Computed values

Crystal; Space group; System; experiment; Functional; Result
Ca2 N6 Na1 Nb3; #12; -; -; r2SCAN; "ρ 5.38 g/cc; energy above the convex hull of competing phases 13 meV/atom; N(E_F) 0.33 per eV per atom"
half-Heusler TiCoAs; -; temperature: 300, bands: hse06, carriers: holes, doping: 19; -; phonons at Γ and the response to a field (r2SCAN); "static dielectric constant used in AMSET 28.1; effective polar optical phonon energy ħω_po 44 meV"
H1 Mo1 O2; #31; -; -; r2SCAN+U; "ρ 5.66 g/cc; energy above the convex hull of competing phases -48 meV/atom"
Be4SeO7; F-43m; -; -; G0W0 from r2SCAN (with r2SCAN's spin-orbit coupling added); "theoretical lowest direct G₀W₀ quasiparticle gap including SOC 3.05 eV; theoretical offset of the smallest direct gap above the band gap in G0W0 with SOC 0.00 eV"
Be1 P2 Sn1; #115; -; -; r2SCAN; "ρ 3.93 g/cc; energy above the convex hull of competing phases 18 meV/atom; cohesive energy 3.74 eV/atom"
O4 Tm2; #12; temperature: 300; -; HSE06; "κ_ph at 300 K along the most thermally conductive direction, from the BTE at the HSE06 level 19.66 W m-1 K-1; average isotopically pure lattice thermal conductivity at 300 K (BTE, HSE06) 18.46 W m-1 K-1; four-phonon scattering fraction for heat-carrying phonons at 300 K (BTE, HSE06) 3.2 %; mean free path above which phonons carry half of the heat at 300 K (Boltzmann transport, HSE06) 64.8 nm; 300 K lattice thermal conductivity (LTC) along a from the Peierls–Boltzmann equation using HSE06 19.50 W m-1 K-1; bb component of the lattice thermal conductivity tensor at 300 K (BTE with HSE06 force constants) 19.46 W m-1 K-1"
tin telluride; #186; -; SnTe (Fm-3m): electronic permittivity = 45; HSE06, on the structure from r2SCAN+rVV10; ion-clamped dielectric constant from the HSE06 hybrid functional 16.62
Ba4 Bi2 O1; #107; -; -; r2SCAN+rVV10; bulk elastic modulus 34 GPa